According to r²SCAN, barium tantalum sulfide (BaTaS₃) (space group P6₃/mmc, hexagonal) has a density of states within about 0.2 eV of the Fermi level of 0.281 states/eV per atom.
At the revPBE level, Ge₃Si (space group P6₃mc, hexagonal) (remark: doubtful: it includes the strain energy of another functional's geometry) shows a formation energy of 0.03 eV/atom.